## CrSbS [P213]
r²SCAN results
C11: 171 GPa
C12: 36.7 GPa
C44: 47.5 GPa

## monoclinic Li3Nd2(BO3)3 [No. 14]
r²SCAN results
C11: 144 GPa
C12: 74.9 GPa
C13: 55.6 GPa
C22: 180 GPa
C23: 117 GPa
C33: 212 GPa

## orthorhombic NaLiSe [No. 62]
r²SCAN results
C44: 28.1 GPa
C55: 23.6 GPa
C66: 22.5 GPa

## monoclinic HfTi3Bi [No. 12]
r²SCAN results
C44: 82.5 GPa
C55: 54.8 GPa
C66: 68.5 GPa
C15: -6.6 GPa
C25: -5.2 GPa
C35: 1.4 GPa

## monoclinic Fe2Ni8Rh [No. 12]
r²SCAN results
C44: 143 GPa
C55: 68.5 GPa
C66: 144 GPa
C15: -23.8 GPa
C25: 5.3 GPa
C35: 25.1 GPa

## monoclinic K3Cu8S6 [No. 12]
r²SCAN results
C44: 15.7 GPa
C55: 13.1 GPa
C66: 19.5 GPa
C15: 2.7 GPa
C25: 4.5 GPa
C35: 14.1 GPa

## hexagonal Hf3Ni2CuZn3 [No. 189]
r²SCAN results
C11: 228 GPa
C12: 95.0 GPa
C13: 126 GPa
C33: 186 GPa
C44: 92.1 GPa

## Ru4AuGa5 [P4/mmm]
r²SCAN results
C11: 287 GPa
C12: 159 GPa
C13: 139 GPa
C33: 298 GPa
C44: 50.5 GPa
C66: 96.5 GPa

## monoclinic AgVO3 [No. 11]
r²SCAN results
C46: -2.7 GPa

## tetragonal CaScPd2 [No. 123]
r²SCAN results
C11: 121 GPa
C12: 64.2 GPa
C13: 54.4 GPa
C33: 126 GPa
C44: 29.2 GPa
C66: 34.3 GPa

## TiMo5Ga2 [P-4m2]
r²SCAN results
C11: 415 GPa
C12: 124 GPa
C13: 129 GPa
C33: 402 GPa
C44: 92.9 GPa
C66: 92.3 GPa

## SrHg2O2Cl2 [P21/c]
r²SCAN results
C46: 0.9 GPa